{"compound": "TiO2(B)", "space_group": "C2/m", "system": "+1.2% uniaxial strain along [001]", "method": "AM05", "hole effective mass (harmonic mean over directions) [m0]": 3.342, "E_strain [meV/atom]": 1.036, "tension-positive uniaxial stress [GPa]": 2.349, "experiment": "unstrained TiO2 (anatase, I41/amd): hole mass 0.8 m_e"}
{"compound": "HfTiS4", "space_group": "P-3m1, No. 164", "system": "+1.2% uniaxial strain parallel to [0001]", "method": "PBE+D3(BJ)", "remark": "doubtful: the gap is so narrow that the bands may be inverted", "hole effective mass (harmonic mean over directions) [m0]": 0.552}
{"compound": "Mg2Pb3Se5", "space_group": "I4/mmm", "system": "+1.6% uniaxial strain along [100], other dimensions held", "method": "DFT-PBE", "hole effective mass (harmonic mean over directions) [m0]": 0.244, "E_strain [meV/atom]": 1.672, "tension-positive uniaxial stress [GPa]": 1.254}
{"compound": "HfSn3O8", "space_group": "C2/m, No. 12", "system": "ε_biax = +2.4% in the (001) plane", "method": "DFT-PBEsol", "hole effective mass (harmonic mean over directions) [m0]": 1.615, "E_strain [meV/atom]": 10.97, "average in-plane stress (tensile positive) [GPa]": 6.051}